Computed values

* Si: silicon with 2 Pd and 1 H added, in charge state +1, structure 1ed5a7: PBEsol energy change from the start -0.03 eV